Computed values

When monoclinic La3Mg2O9Ta (P21/c) (temperature: 300) is calculated with r2SCAN, the mean lattice thermal conductivity with one isotope of each element at 300 K by the Boltzmann equation in r2SCAN is 2.76 W/(m K), the share of the heat-carrying phonons' scattering that is by four-phonon collisions at 300 K by the Boltzmann equation in r2SCAN is 5.6 % and the free path beyond which half of the heat is carried at 300 K by the Boltzmann equation in r2SCAN is 47.6 nm.